{"compound": "amorphous phase of In-Ga-Zn-O with 1:1:2 cation stoichiometry", "system": "O atom (bonded to 2 In and 1 Ga; 3.33 Å from the defect) at interstitial H (charge -1; as H on metal; nearest metals Zn at 1.7 Å, Zn at 1.8 Å, Zn at 2.8 Å, Zn at 3.0 Å and In at 3.0 Å)", "method": "LAK on r2SCAN geometries", "remark": "such values missed their lab check; a learned potential made the glass; usually not the lowest form at this charge", "nuclear quadrupole coupling constant C_Q of ¹⁷O [MHz]": 4.05}
{"compound": "amorphous indium gallium oxide with an atomic In:Ga ratio of 1:1", "system": "O atom (bonded to 1 In and 2 Ga; to 1 In and 3 Ga without the defect; 3.74 Å from the defect) at interstitial H (charge -1; as a hydroxyl; nearest metals In at 2.5 Å, In at 2.5 Å, In at 2.6 Å, In at 2.8 Å and Ga at 3.0 Å)", "method": "r2SCAN meta-GGA", "remark": "such values missed their lab check; a learned potential made the glass; metals trap two of the electrons, and in HSE06 such forms are almost never as stable as charge +1; includes a lasting rearrangement of the glass", "nuclear quadrupole coupling constant C_Q of ¹⁷O [MHz]": 5.43, "η (EFG)": 0.20}
{"compound": "amorphous phase of In-Ga-Zn-O with 10:1:1 cation stoichiometry", "system": "O atom (bonded to 4 In at 2.09 to 2.30 Å), quenched structure 7, no defects", "method": "r2SCAN with semicore states", "remark": "such values missed their lab check; a learned potential made the glass", "nuclear quadrupole coupling constant C_Q of ¹⁷O [MHz]": 2.37}
{"compound": "amorphous indium gallium oxide with an atomic In:Ga ratio of 1:5", "system": "O atom (bonded to 3 Ga; 2.74 Å from the defect) at interstitial H (charge -1; as a hydroxyl; nearest metals Ga at 2.2 Å, In at 2.6 Å, Ga at 2.8 Å, Ga at 2.8 Å and Ga at 3.1 Å)", "method": "HSE06 on r2SCAN geometries", "remark": "such values missed their lab check; a learned potential made the glass; metals trap two of the electrons, and in HSE06 such forms are almost never as stable as charge +1; includes a lasting rearrangement of the glass", "nuclear quadrupole coupling constant C_Q of ¹⁷O [MHz]": 5.74}
{"compound": "amorphous phase of In-Ga-Zn-O with 2:1:3 cation stoichiometry", "system": "O atom (bonded to 1 In and 3 Zn; 3.50 Å from the defect) at an O vacancy (charge +2; the missing O was bonded to 2 Ga and 2 Zn; nearest metals Ga at 1.9 Å, Zn at 2.4 Å, Ga at 2.4 Å, Zn at 2.5 Å and Zn at 3.6 Å)", "method": "r2SCAN meta-GGA", "remark": "such values missed their lab check; a learned potential made the glass; includes a lasting rearrangement of the glass", "nuclear quadrupole coupling constant C_Q of ¹⁷O [MHz]": 1.28, "η (EFG)": 0.55}
{"compound": "amorphous gallium zinc oxide with an atomic Ga:Zn ratio of 5:1", "system": "O atom (bonded to 3 Ga; 2.59 Å from the defect) at an O vacancy holding one H (charge -1; as H on metal; the missing O was bonded to 2 Ga and 1 Zn; nearest metals Ga at 1.4 Å, Ga at 1.8 Å, Zn at 2.8 Å, Ga at 3.2 Å and Ga at 3.3 Å)", "method": "HSE06 on r2SCAN geometries", "remark": "such values missed their lab check; a learned potential made the glass; metals trap two of the electrons; the sign means little, as η is near 1", "nuclear quadrupole coupling constant C_Q of ¹⁷O [MHz]": 5.18}
{"compound": "amorphous Ga2O3", "system": "O atom (bonded to 3 Ga at 1.84 to 2.04 Å), quenched structure 5, no defects", "method": "LAK on r2SCAN geometries", "remark": "such values missed their lab check; a learned potential made the glass", "nuclear quadrupole coupling constant C_Q of ¹⁷O [MHz]": 5.35}
{"compound": "amorphous phase of In-Ga-Zn-O with 5:1:3 cation stoichiometry", "system": "O atom (bonded to 2 In and 1 Zn; 3.89 Å from the defect) at an O vacancy (charge +2; the missing O was bonded to 1 In, 1 Ga and 1 Zn; nearest metals Ga at 1.8 Å, Zn at 2.1 Å, In at 2.4 Å, Zn at 3.3 Å and In at 3.4 Å)", "method": "r2SCAN meta-GGA", "remark": "such values missed their lab check; a learned potential made the glass", "nuclear quadrupole coupling constant C_Q of ¹⁷O [MHz]": 3.41, "η (EFG)": 0.20}
{"compound": "amorphous indium gallium oxide with an atomic In:Ga ratio of 2:1", "system": "O atom (bonded to 4 In at 2.11 to 2.18 Å) (the higher in coupling of 2 such), quenched structure 5, no defects", "method": "LAK on r2SCAN geometries", "remark": "such values missed their lab check; a learned potential made the glass", "nuclear quadrupole coupling constant C_Q of ¹⁷O [MHz]": 2.53}
{"compound": "amorphous phase of In-Ga-Zn-O with 1:2:1 cation stoichiometry", "system": "O atom (bonded to 1 In and 2 Ga at 1.82 to 2.20 Å), quenched structure 7, no defects", "method": "LAK on r2SCAN geometries", "remark": "such values missed their lab check; a learned potential made the glass", "nuclear quadrupole coupling constant C_Q of ¹⁷O [MHz]": 5.28}
{"compound": "amorphous indium zinc oxide with an atomic In:Zn ratio of 2:1", "system": "O atom (bonded to 1 In and 3 Zn; 2.64 Å from the defect) at two interstitial H from a split H2 (charge 0; as one H on metal and a hydroxyl; the metals nearest to either H are Zn at 1.7 Å, In at 2.1 Å, In at 2.6 Å, In at 2.8 Å and In at 2.9 Å)", "method": "HSE06 on r2SCAN geometries", "remark": "such values missed their lab check; a learned potential made the glass", "nuclear quadrupole coupling constant C_Q of ¹⁷O [MHz]": -1.44}
{"compound": "amorphous In-Ga-Zn oxide (In:Ga:Zn = 4:1:1)", "system": "O atom (bonded to 1 In, 1 Ga and 1 Zn; 3.92 Å from the defect) at interstitial H (charge +1; as a hydroxyl; nearest metals Zn at 2.4 Å, Zn at 2.5 Å, In at 2.6 Å, Ga at 2.6 Å and Ga at 2.8 Å)", "method": "HSE06 on r2SCAN geometries", "remark": "such values missed their lab check; a learned potential made the glass", "nuclear quadrupole coupling constant C_Q of ¹⁷O [MHz]": 5.42}
{"compound": "amorphous gallium zinc oxide with an atomic Ga:Zn ratio of 1:1", "system": "O atom (bonded to 2 Ga and 1 Zn; 3.12 Å from the defect) at an O vacancy holding two H (charge 0; as two H on metals; the missing O was bonded to 2 Ga and 1 Zn; nearest metals Ga at 1.7 Å, Ga at 2.0 Å, Zn at 2.4 Å, Zn at 3.0 Å and Zn at 3.3 Å)", "method": "HSE06 on r2SCAN geometries", "remark": "such values missed their lab check; a learned potential made the glass", "nuclear quadrupole coupling constant C_Q of ¹⁷O [MHz]": 5.39}
{"compound": "amorphous indium gallium oxide with an atomic In:Ga ratio of 1:2", "system": "O atom (bonded to 2 In and 2 Ga; 2.75 Å from the defect) at an O vacancy holding two H (charge 0; as two H on metals; the missing O was bonded to 3 Ga; nearest metals Ga at 1.9 Å, Ga at 2.3 Å, Ga at 2.7 Å, Ga at 3.0 Å and Ga at 3.3 Å)", "method": "r2SCAN meta-GGA", "remark": "such values missed their lab check; a learned potential made the glass; includes a lasting rearrangement of the glass", "nuclear quadrupole coupling constant C_Q of ¹⁷O [MHz]": -1.58, "η (EFG)": 0.83}
{"compound": "amorphous indium gallium oxide with an atomic In:Ga ratio of 3:1", "system": "O atom (bonded to 3 In and 1 Ga; 3.46 Å from the defect) at interstitial H (charge -1; as H on metal; nearest metals In at 1.9 Å, In at 1.9 Å, In at 2.4 Å, In at 3.1 Å and In at 3.2 Å)", "method": "r2SCAN meta-GGA", "remark": "such values missed their lab check; a learned potential made the glass; usually not the lowest form at this charge; the sign means little, as η is near 1", "nuclear quadrupole coupling constant C_Q of ¹⁷O [MHz]": -0.99, "η (EFG)": 0.92}
{"compound": "amorphous indium zinc oxide with an atomic In:Zn ratio of 1:1", "system": "O atom (bonded to 1 In and 3 Zn; 3.92 Å from the defect) at an O vacancy with one H 4.6 Å away (charge -1; as H on metal; the missing O was bonded to 3 In and 1 Zn; the metals nearest to the vacant site are In at 1.7 Å, In at 2.3 Å, In at 2.5 Å, In at 2.5 Å and Zn at 3.5 Å)", "method": "r2SCAN meta-GGA", "remark": "such values missed their lab check; a learned potential made the glass; it may ionize in a larger cell; metals trap two of the electrons, and in HSE06 such forms are almost never as stable as charge +1; the sign means little, as η is near 1", "nuclear quadrupole coupling constant C_Q of ¹⁷O [MHz]": -2.48, "η (EFG)": 0.93}
{"compound": "amorphous phase of In-Ga-Zn-O with 5:1:6 cation stoichiometry", "system": "O atom (bonded to 3 In; 3.08 Å from the defect) at an O vacancy (charge 0; the missing O was bonded to 2 In and 2 Zn; nearest metals In at 1.7 Å, Zn at 1.7 Å, In at 2.4 Å, Zn at 2.7 Å and Zn at 3.1 Å)", "method": "HSE06 on r2SCAN geometries", "remark": "such values missed their lab check; a learned potential made the glass", "nuclear quadrupole coupling constant C_Q of ¹⁷O [MHz]": 4.67}
{"compound": "amorphous InGaZnO4", "system": "O atom (neighbours Ga at 1.84 Å (which has 4 O), Zn at 2.02 Å (4 O), In at 2.11 Å (5 O); 3.22 Å from the defect) at an O vacancy (charge +2; the missing O was bonded to 4 Zn; nearest metals Zn at 2.3 Å, Zn at 2.4 Å, Zn at 2.4 Å, Zn at 3.3 Å and Zn at 3.4 Å)", "method": "r2SCAN meta-GGA", "remark": "such values missed their lab check; a learned potential made the glass", "nuclear quadrupole coupling constant C_Q of ¹⁷O [MHz]": 4.01, "η (EFG)": 0.50}
{"compound": "amorphous Ga-Zn oxide (Ga:Zn = 2:1)", "system": "O atom (bonded to 2 Ga and 1 Zn at 1.83 to 1.96 Å), defect-free, quenched sample 7", "method": "r2SCAN with semicore states", "remark": "such values missed their lab check; a learned potential made the glass", "nuclear quadrupole coupling constant C_Q of ¹⁷O [MHz]": 5.92}
{"compound": "amorphous phase of In-Ga-Zn-O with 3:2:1 cation stoichiometry", "system": "O atom (bonded to 3 In; 2.94 Å from the defect) at an O vacancy holding two H (charge +2; as one H on metal and a hydroxyl; the missing O was bonded to 2 In and 2 Ga; nearest metals Ga at 1.7 Å, In at 2.3 Å, In at 2.4 Å, Ga at 2.6 Å and In at 3.5 Å)", "method": "LAK on r2SCAN geometries", "remark": "such values missed their lab check; a learned potential made the glass", "nuclear quadrupole coupling constant C_Q of ¹⁷O [MHz]": 5.37}
{"compound": "amorphous phase of In-Ga-Zn-O with 2:1:2 cation stoichiometry", "system": "O atom (bonded to 1 In, 1 Ga and 1 Zn; to 2 In, 1 Ga and 1 Zn without the defect; 2.38 Å from the defect) at an O vacancy holding one H (charge +1; as H on metal; the missing O was bonded to 2 In and 1 Zn; nearest metals In at 2.1 Å, Zn at 2.5 Å, Zn at 2.6 Å, In at 2.7 Å and Zn at 3.2 Å)", "method": "HSE06 on r2SCAN geometries", "remark": "such values missed their lab check; a learned potential made the glass", "nuclear quadrupole coupling constant C_Q of ¹⁷O [MHz]": 4.63}
{"compound": "amorphous indium zinc oxide with an atomic In:Zn ratio of 1:2", "system": "O atom (of a hydroxyl; neighbours In at 2.18 Å (which has 6 O), In at 2.19 Å (6 O); H at 0.967 Å; 0.97 Å from the defect) at an O vacancy holding two H (charge +2; as one H on metal and a hydroxyl; the missing O was bonded to 2 In and 2 Zn; nearest metals Zn at 1.9 Å, In at 2.4 Å, Zn at 2.7 Å, In at 2.7 Å and Zn at 3.1 Å)", "method": "LAK on r2SCAN geometries", "remark": "such values missed their lab check; a learned potential made the glass", "nuclear quadrupole coupling constant C_Q of ¹⁷O [MHz]": -6.88, "η (EFG)": 0.56}
{"compound": "amorphous In-Ga-Zn oxide (In:Ga:Zn = 3:1:1)", "system": "O atom (bonded to 1 In and 2 Zn; 3.94 Å from the defect) at interstitial H (charge -1; as H on metal; nearest metals Zn at 1.6 Å, In at 2.3 Å, In at 2.6 Å, Zn at 3.7 Å and Ga at 3.7 Å)", "method": "r2SCAN meta-GGA", "remark": "such values missed their lab check; a learned potential made the glass; usually not the lowest form at this charge; includes a lasting rearrangement of the glass", "nuclear quadrupole coupling constant C_Q of ¹⁷O [MHz]": 4.36, "η (EFG)": 0.45}
{"compound": "amorphous phase of In-Ga-Zn-O with 2:3:1 cation stoichiometry", "system": "O atom (bonded to 2 In and 1 Ga; 2.67 Å from the defect) at interstitial H (charge -1; as H on metal; nearest metals In at 2.0 Å, In at 2.0 Å, Ga at 2.6 Å, Zn at 3.2 Å and In at 3.3 Å)", "method": "LAK on r2SCAN geometries", "remark": "such values missed their lab check; a learned potential made the glass; usually not the lowest form at this charge", "nuclear quadrupole coupling constant C_Q of ¹⁷O [MHz]": 3.10}